At the PBEsol level, Au3Ge in Fm-3m shows a N(E) within ~0.2 eV of E_F of 0.185 states/eV per atom and an average v_F of 11.72 10⁵ m/s.
According to PBE, α-Ca has a N(E) within ~0.2 eV of E_F of 1.286 states/eV per atom, an unscreened plasma energy averaged over polarisation directions of 4.583 eV and a (ρλ)_avg over directions of 11.50 10⁻¹⁶ Ω m².
According to r2SCAN, PtTe in R-3m (+1.5% equibiaxial strain in (0001), other strain components zero) has a N(E) within ~0.2 eV of E_F of 0.465 states/eV per atom and an average v_F of 7.849 10⁵ m/s.
According to LDA, ordered In0.75Ga0.25P in I-43m has a N(E) within ~0.2 eV of E_F of 0.375 states/eV per atom.